optB88-vdW gives trigonal Ge2SbAlTe5 (P3m1) (remark: doubtful: it includes the strain energy of another functional's geometry) a formation energy of -0.20 eV per atom.
DFT-PBEsol gives tetragonal hafnium cobalt nickel silicide HfCoNiSi2 (I-4m2) (sheared by +1.5% between the [100] and [001] axes) a density of states within about 0.2 eV of the Fermi level of 0.693 states/eV per atom, a spin polarisation near the Fermi level of 5.15 %, a largest spin moment on one atom of 0.284 μB, an energy relative to the unstrained cell of 0.991 meV/atom and a shear stress of 1.631 GPa.
GFN1-xTB (tight binding) gives W3NbS7Se (P3m1) (+2% biaxial strain in the (0001) plane) a density of states within about 0.4 eV of the Fermi level of 0.248 states/eV per atom, an energy relative to the unstrained cell of 8.879 meV/atom and a mean in-plane stress, positive in tension of 3.920 GPa.
DFT (r2SCAN) predicts that trigonal Zn2PCl (P3m1) has a formation energy of -0.57 eV per atom.
revPBE predicts that CuGa2O4 (Fd-3m) (on the lattice of MnGa2O4) has a largest spin moment on one atom of 0.562 μB.
DFT-PBEsol gives orthorhombic gallium aluminum arsenide Ga2AlAs3 (Imm2) a calculated smallest direct gap of 0.890 eV.
SevenNet-0 (machine-learned potential) gives HgZnS2 (P3m1) (+4.5% shear strain between [1-100] and [11-20]) an energy relative to the unstrained cell of 2.501 meV/atom and a shear stress of 0.755 GPa.
hybrid DFT (HSE06) gives SrMgH4 (P4/mmm) a calculated band gap of 0.00 eV.